La₁₂InGa₅ (Immm); DFT (r2SCAN); electrons per atom (filled shells, La 5d): 2.1; band centre from the Fermi level (filled shells, La 5d): -1.14 eV; electrons per atom (filled shells, La 4f): 0.1; band centre from the Fermi level (filled shells, La 4f): -0.74 eV; electrons per atom (filled shells, In 5s): 1.3; band centre from the Fermi level (filled shells, In 5s): -5.12 eV